First-principles data

intermetallic V9CrFe2Ga4 (No. 6)
functional: PBE
cell volume per atom: 13.0 Å³ per atom

C3 N4 Zr7 (No. 12), (001) plane strained biaxially by +1.6%
functional: PBE
DOS within ~0.4 eV of E_F: 0.275 states/eV per atom
energy relative to the unstrained structure: 9.647 meV per atom
mean in-plane stress (negative in compression): 7.669 GPa